DFT results

Compound, Symmetry, System, Functional, Energy of formation [eV per atom]
Au₂Na₈Te₅Cl₃₀, "P-1, #2", -, DFT-r2SCAN, -1.15
Ir2VAl, Fm-3m, -, DFT-r2SCAN, -0.71
Sr2Bi, I4/mmm, -, DFT-r2SCAN, -0.94
GaCo₃Mn₂, "P-3m1, #164", -, DFT-r2SCAN, -0.19
Ga₂NiO₄, "P4₁22, #91", -, DFT-r2SCAN, -1.85
Ag₂S₃, "Fdd2, #43", -, r²SCAN+rVV10, 0.02
InCuAsO₃I, "P-1, #2", -, r²SCAN+rVV10, -1.17
Nb₈Zr₃C₇, "P-3m1, #164", -, DFT-r2SCAN, -0.72
Rh₃SrO₆, "P2₁/m, #11", -, DFT-r2SCAN, -1.39
LiRu2Cu, P-3m1, -, r²SCAN+rVV10, 0.11
Al₄In₂BaSe₈, "P422, #89", -, r²SCAN+rVV10, -1.15
Cr₅Ga₂S₈, "C2/m, #12", -, DFT-r2SCAN, -0.86
HfLu₃K₃RbO₇N, "Pmn2₁, #31", -, DFT-r2SCAN, -2.76
Al₄Fe₃Mn₂, "P-3m1, #164", -, DFT-r2SCAN, -0.23
Ba3La4Ge13, Cmcm, -, DFT-r2SCAN, -0.68
Sc6HfZr2, Amm2, -, DFT-PBEsol, 0.00
Ta₃C, "P6₃/mmc, #194", -, DFT-r2SCAN, -0.36
CuRh2O3(OH), P21/m, -, r²SCAN+D4, -0.90
V₃Sc₄SiO₁₆, "C222, #21", -, r²SCAN+U, -3.04
In₄W₆Ti₄Cs, "P4/mmm, #123", -, r²SCAN+rVV10, -0.05
Zr₂Sc₂GeS₈, "C2/m, #12", -, DFT-r2SCAN, -1.68
AlNaSi, "P4/nmm, #129", -, r²SCAN+rVV10, -0.14
La7PmBi7O29(IO3), P1, -, DFT-r2SCAN, -2.11
NaAlS2, P-4m2, -, r²SCAN+rVV10, -1.34
Ni₆NbZr, "Pmm2, #25", -, DFT-r2SCAN, -0.33
AgMgAuHfO4, Pmma, -, DFT-r2SCAN, -2.20
Hf₂N₂Po, "C2/c, #15", -, DFT-HSE06, -1.45
Cd₂Ir₅SiB₂, "P4/mbm, #127", -, DFT-r2SCAN, -0.28
Ti2Al5Ge, Cmmm, -, DFT-PBEsol, -0.42
Ni12Ge2As2P2H, P1, no spin, DFT-r2SCAN, -0.27
InHg₂Ti₄C₃, "R3m, #160", -, DFT-r2SCAN, -0.69
CrSnO4F2, C2/m, -, r²SCAN+rVV10, -2.00